KTaO$_3$ (perovskite, 8 f.u. cell, 4 Nb in place of Ta) (single quasi-random supercell, zero stress) was studied in HSE06 on r²SCAN+rVV10 geometries (remark: not checked against measurements), where its ΔE$_f$ w.r.t. 0.5 KTaO$_3$ + 0.5 KNbO$_3$ (both perovskite) equals 12.0 meV per formula unit.